crystal; space group; functional; formation energy per atom [eV atom⁻¹]
monoclinic GaRuO3 (gallium ruthenium oxide); P21/c, No. 14; r2SCAN meta-GGA; -1.47
trigonal Ti2WCo9 intermetallic; P-3m1, No. 164; r2SCAN meta-GGA; -0.06
triclinic MnRhO2(SeO3); P-1, No. 2; r2SCAN+U+rVV10; -1.20
CaNi3Se4; P21/c; r2SCAN meta-GGA; -0.75